Compound  Symmetry  System  Functional  Magnetic moment [μB/atom]  experiment
1T-CrS2  -  +1.6% biaxial strain in the (0001) plane  rev-vdW-DF2  0.70  -
γ′-AlNi3  Pm-3m  -  DFT (PBE)  0.17  saturation moment per atom = 0.0563 μB (magnetization measurement)
Ca2MnB6O12  R-3  -  r2SCAN meta-GGA  0.24  -
ScNi5  P6/mmm  -  DFT-LDA  0.26  -
LaYCo4P4  C2/m  +2% biaxial strain in the (001) plane  DFT (PBE)  0.31  -
CoO  R3m  -  r2SCAN meta-GGA  0.00  -
LuTiAl2O6  P4/mmm  at 2.5 GPa  DFT (PBE)  0.10  -
MgMnBi  F-43m  -  r2SCAN meta-GGA  1.39  -
Fe2RuPt  P4/mmm  at 2 GPa  DFT (PBEsol)  1.38  -
Co2Pd  Immm  +3% biaxial strain in the (001) plane  DFT (PBE)  1.29  -
spinel CoFe2O4  Fd-3m  -  DFT (PBEsol)  0.53  saturation moment per atom = 0.529 μB (spinel, 0 K)
In3MnFe2O9  Cmcm  -  PBE+U  0.00  -